## Sr₂ZrTiO₆ (space group P4/mcc)
MACE-MPA-0 (machine-learned potential) results
formation energy per atom: -3.3 eV atom⁻¹

## Tl₃Br₂I (space group P6̄m2)
AM05 results
computed energy band gap: 1.7 eV

## anti-CdCl2-type Cs₂O (space group R3̄m), external pressure of 2 GPa
PBE results
hole effective mass (harmonic mean over directions): 1.610 m0

## W₂N (space group P3̄1m), +2% biaxial strain in (0001), no Poisson relaxation
PW91 results
remark: doubtful
DOS near E_F (about ±0.2 eV): 0.501 states/eV per atom

## PtTe2 (space group P-3m1), +3% uniaxial strain along [0001]
r2SCAN+D3(BJ) results
remark: without LO-TO splitting
highest phonon wavenumber at q = 0 (without LO–TO splitting): 171 cm-1

## Rb2TeCl3Br3 (space group R3m), +1.5% uniaxial strain along [11-20]
PBEsol results
remark: doubtful
m_e*: 0.47 m0

## GaAl₂ (space group P3̄m1), uniaxial [0001] strain of -1.5%
r2SCAN results
remark: doubtful
strain-induced change in total energy: 1.621 meV/atom

## PtNiCuAl₃ (space group P3m1), in the unit cell of CoNiCuAl₃
PBEsol results
computed energy band gap: 0.0 eV

## BaAl₂ZrO₆ (space group R32), external pressure of 4 GPa
PBEsol results
V/N: 11 A^3/atom

## LiMg2Pt (space group Fm-3m), -1% biaxial strain in the (001) plane
PBE results
V/N: 17 A^3/atom

## Pd₄Ni₃ (space group R3̄m), AFM, alternating (112̄0) planes
PBEsol results
remark: doubtful
DOS near E_F (about ±0.4 eV): 1.791 states/eV per atom

## Y₃Sc₂InN₆ (space group Cm)
r2SCAN results
computed smallest direct gap: 1.031 eV